## TiN in Fm-3m, #225, random distribution of Cl on the N sublattice, 5.8 per 100 lattice sites, or 12% of the N sites
r2SCAN on PBEsol geometries results
DOS at E$_F$: 0.45 states/(eV atom)

## the gas-phase addition OsO4 + NH3 → OsO3(NH2)(OH)
transition-state theory with Eckart tunneling on PBE0-D3(BJ)//ωB97X-D3(BJ) results
remark: not checked against measurements; may be far slower at low pressure
base-10 logarithm of the limiting high-pressure rate constant k$_∞$ in cm³ molecule⁻¹ s⁻¹ at 100 °C: -29.3
base-10 logarithm of the limiting high-pressure rate constant k$_∞$ in cm³ molecule⁻¹ s⁻¹ at 200 °C: -25.9
base-10 logarithm of the limiting high-pressure rate constant k$_∞$ in cm³ molecule⁻¹ s⁻¹ at 300 °C: -23.6
base-10 logarithm of the limiting high-pressure rate constant k$_∞$ in cm³ molecule⁻¹ s⁻¹ at 400 °C: -21.9

## diamond cubic Si in Fd-3m, Au on Si's site, net spin 2 μB at charge +1 and 1 μB at charge 0
DFT (r2SCAN) results
remark: the spin is unsure; this method missed its lab check
E(0/+) - E$_{VBM}$: 0.13 eV
E$_{CBM}$ - E(0/+): 0.65 eV
lab value: Si (Fd-3m): defect level above the valence band 0.35 eV (for Au, donor level), defect level below the conduction band 0.76 eV (for Au, donor)

## gas-phase reaction Al(N(CH3)2)2Cp → Al(CH3NCH2)Cp + HN(CH3)2
RPBE//PBE0-D3(BJ) results
remark: not checked against measurements
heat of reaction, ΔH, at 298 K: 178.0 kJ mol⁻¹

## a-SiO$_2$ with a surface OH coverage of 4.1 per nm², reaction O-H* + Hf(OiPr)4 → O-Hf(OiPr)3* + iPrOH (Hf(OiPr)4 = tetraisopropoxohafnium) at a full inhibitor layer of bis(dimethylamino)dimethylsilane (bound by SiMe2(NMe2)2 + H* → SiC4H12N* + C2H7N; 2.1 per nm²), less one molecule per cell,, 1.45 nm² cell
HSE06-D3(BJ)//r2SCAN+rVV10 results
remark: not checked against measurements; one patch of a glass that a learned potential made; the reference layer relaxed to a lower form; the separated products may be too high; the slab has a lower form
overall reaction energy, separated reactants to separated products: -0.98 eV

## a shorted capacitor of polar (Pca21) Hf0.5Zr0.5O2 (111) between Ru(0001) electrodes, 6 cation planes thick, ordered alloy, hcp Ru strained to fit the film, abrupt single-domain model, polarization counted from cubic fluorite, with 1/2 F added for each outermost cation at its top interface, polarized away from the top interface, at the interface that the polarization points away from
r2SCAN+rVV10 results
remark: not checked against measurements
surface density of contacts between the film's Hf and the electrode's Ru: 4.4 per nm²
length of the shortest contact between hafnium in the film and ruthenium in the electrode: 3.68 Å
avg. contact length, film Hf to electrode Ru: 3.69 Å

## HfZrO$_4$ in Pc, #7, C$_\text{O}$–V$_\text{O}$ complex, polar orthorhombic phase, Hf and Zr in alternate (001) planes, charge +1, spin 1/2, on the O site with 2 Hf and 2 Zr at a mean 2.19 Å and the O site with 2 Hf and 2 Zr at a mean 2.19 Å, about C1 symmetry, nucleus: Hf with 5 O at 2.04 to 2.20 Å and 1 C at 2.19 Å, 2.19 Å from the atom with the most spin
PBEsol on HSE06 geometries results
remark: this charge is never the stable one; the isotropic part lacks core polarization
¹⁷⁷Hf isotropic hyperfine parameter a$_{iso}$: -16.9 MHz
dipolar ¹⁷⁷Hf hyperfine coupling constant T (A∥ = a$_{iso}$ + 2T): 0.86 MHz

## ionizing electron–GeF$_4$(PH$_3$) collision producing GeF$_4$ + PH$_3$⁺ + 2e in the gas phase
r2SCAN-D4//ωB97X-D3(BJ) results
remark: not checked against measurements
thermodynamic threshold energy at 0 K: 9.84 eV

## SiHCl$_2$ adsorbed on the SiCl-precovered Si-terminated CoSi$_2$(111) surface (5.4 SiCl/nm²), 1.12 nm² cell
r2SCAN+rVV10//rev-vdW-DF2 results
remark: the same calculation in rev-vdW-DF2 missed its lab check on clean surfaces
formation energy referenced to gas-phase HCl, SiH$_4$ and H$_2$: -2.30 eV
adsorption energy relative to that on the clean surface (positive = destabilized): 0.51 eV

## non-crystalline In–Ga–Zn oxide with [In]:[Ga]:[Zn] = 3:1:2, O atom (bonded to 2 In and 2 Zn; 3.02 Å from the defect) at an O vacancy (charge 0; the missing O was bonded to 3 In and 1 Zn; nearest metals Zn at 1.5 Å, In at 2.0 Å, In at 2.4 Å, In at 2.7 Å and In at 3.4 Å)
HSE06 on r2SCAN geometries results
remark: such values missed their lab check; a learned potential made the glass; includes a lasting rearrangement of the glass
oxygen-17 quadrupolar coupling C_Q: 5.04 MHz

## aniline adsorbed on fluorinated monoclinic ZrO2(-111), with 18.0 F per nm², coverage 0.75 per nm², intact
HSE06-D3//r2SCAN+rVV10 results
remark: not checked against measurements; the surface is metastable, as it has a lower form; a bond of the surface opens
binding energy to the surface (negative if bound): -1.52 eV

## zinc-blende BN, H$_\text{i}$ defect, charge -1, no free-carrier scattering, 1e20 defects/cm³
r2SCAN + T-matrix and Boltzmann transport results
remark: this method missed its lab check on dopants that give free carriers; the defect's scattering is probably a little low
κ$_L$ at 200 K: 830 W/m-K
κ$_L$ at 400 K: 334 W/m-K
κ$_L$ at 600 K: 266 W/m-K